First-principles data

Calculations on V4WFe (space group P4/mmm) with r2SCAN meta-GGA yield a (ρλ)_max (worst transport axis) of 25.2 ×10⁻¹⁶ Ω m².
With r2SCAN meta-GGA, we obtain for Ir1 Mg2 P2 Ru1 (space group No. 72) a (ρλ)_max (worst transport axis) of 30.8 ×10⁻¹⁶ Ω m².
Calculations on As2 Ca1 Sn2 Sr1 (space group No. 99) with r2SCAN+rVV10 yield a (ρλ)_max (worst transport axis) of 70.5 ×10⁻¹⁶ Ω m².
Calculations on Mo1 Zn3 Zr4 (space group No. 123) with r2SCAN meta-GGA yield a (ρλ)_max (worst transport axis) of 24.1 ×10⁻¹⁶ Ω m².
Calculations on Au1 Cd3 (space group No. 185) with r2SCAN meta-GGA yield a (ρλ)_max (worst transport axis) of 20.0 ×10⁻¹⁶ Ω m².
Calculations on Ta1 Zn5 Zr6 (space group No. 71) with r2SCAN meta-GGA yield a (ρλ)_max (worst transport axis) of 18.4 ×10⁻¹⁶ Ω m².
Calculations on Zr2Zn16Al (space group R3m) with r2SCAN meta-GGA yield a (ρλ)_max (worst transport axis) of 22.5 ×10⁻¹⁶ Ω m².
With r2SCAN meta-GGA, we obtain for Cu1 Rh1 (space group No. 166) a (ρλ)_max (worst transport axis) of 6.17 ×10⁻¹⁶ Ω m² and a current spin polarisation P of 6 %.